DFT results

Within HSE06, oxygen vacancy with incorporated chlorine near the interface between amorphous ZrO2 and the amorphous Al2O3 beneath it (at a depth of 0.1 Å in amorphous Al2O3 from interface 1) (remark: one site in one model; this method missed its lab check) is found to have an isotropic Zr-91 hyperfine coupling constant of the atom with the largest spin density, charge state 0 of 19.6 MHz.
an O vacancy with added F near the interface of orthorhombic Hf0.5Zr0.5O2(100) on amorphous Al2O3 (0.0 Å into the amorphous Al2O3 from interface 1) was studied in HSE06 (remark: one site in one model; this method missed its lab check), where its isotropic Zr-91 hyperfine coupling constant of the atom with the largest spin density, charge state 0 equals -21.0 MHz.